Simulation summary

Compound, Space group, Case, Theory, Remark, Result
Ag2 Cr2 Mn1 Se6, C2/m, "(010) face, top layer CrSe₂, then Ag", r²SCAN, -, isotropic part of the surface stress tensor (positive for tension) 0.8 N/m
LuAgSn, P-62m, "(11-21) surface, ending in 2 Sn over 2 Lu", r²SCAN, -, work function 4.2 eV
Cu2O, Pn-3m, Mg on Cu's site next to Na on Cu's site, r²SCAN, the host may rearrange around Mg_Cu–Na_Cu(-1), (+/-) transition level above the valence band 0.62 eV
stillwellite-type barium borophosphate, -, "(11-20) face, top layer 2 O, then 2 O, Ba₂P₂, 2 O, B, O, 2 O and 2 O, from the bulk band edges", HSE06, -, IP 8.0 eV
K₃NpO₄(OH)₂·2H₂O, P2₁/c, "(100) face, top layer H, then O and K, from the bulk band edges", HSE06, -, electron affinity χ 1.6 eV
AgCu2NbSe4, P-42m, Cu on Nb's site, DD-RSH-CAM, -, (2-/3-) triple acceptor level above the valence band 2.36 eV; (2-/3-) triple acceptor level below the conduction band 0.11 eV
HfTaSe4, P2/m, -, r2SCAN+rVV10, -, formation energy per atom -1.2 eV/atom
BaCa2Si3O9, P-1, K on Ba's site, r2SCAN with HSE06 band edges, further charges may be stable, ZPL of the conduction-band-to-defect transition (initial charge state 0) 4.84 eV; Franck–Condon shift for electron capture at charge 0 1.42 eV; mean phonon energy Eph for capture of an electron by the 0 charge state 76 meV; Huang–Rhys factor (lower bound) for electron capture in the 0 charge state 18.5; classical electron capture barrier for charge state 0 2.06 eV; PL peak position for radiative electron capture by the 0 charge state 3.42 eV
tetragonal bismuth oxychloride, -, "sulfur atom occupying a chlorine lattice site (SCl), at the defect's most favorable μ limit", r2SCAN+rVV10 with HSE06 band edges, further charges may be stable, formation energy for EF in the middle of the band gap 0.97 eV
WN₂ (tungsten dinitride), Fd-3m, native nitrogen interstitial (Nᵢ), r2SCAN with HSE06 band edges, further charges may be stable, unpaired-electron count n_unp at a net charge of +1 0.00; unpaired-electron count n_unp at a net charge of 0 1
orthorhombic perovskite SrOsO₃, -, "(001) face, top layer 2 O, then O", r²SCAN, -, surface energy γ 1.2 J m⁻²
Cd1 Cl6 Sn2, C2/m, -, HSE06, -, calculated monolayer bandgap Eg 4.00 eV
Mg5Rh4Au, P4/mmm, "(001) surface, ending in half a plane of Au over Mg", r²SCAN, -, outward shift δz of outer Au atoms with respect to mid-slab -0.17 Å
C₆H₆CaCl₂N₂O, Pc, -, r2SCAN+rVV10, -, layer thickness d (between outermost atomic centres) 11.16 Å; bulk interlayer spacing 8.15 Å; nearest atom-pair distance across the interlayer gap 2.29 Å
Ca2RuO4, Pbca, "(001) surface, ending in O over Ca", r²SCAN, -, outward shift δz of outer O atoms with respect to mid-slab -0.02 Å
ordered Mg₀.₇₅Zn₀.₂₅O, Cm, "nitrogen atom occupying an oxygen lattice site (NO), 2a site at (0.3, 0, 0.3)", r2SCAN with HSE06 band edges, -, ZPL (h⁺ capture at q = -1) 2.53 eV; reorganization energy for hole capture by the q = -1 defect 0.79 eV; average vibrational quantum for hole capture by a center of charge -1 60 meV; Huang–Rhys factor (lower bound) for hole capture in the -1 charge state 13.2; classical NMP hole-capture barrier (initial charge state -1) 0.94 eV; photoluminescence peak energy for radiative recombination of a valence-band hole with the defect in charge state -1 1.73 eV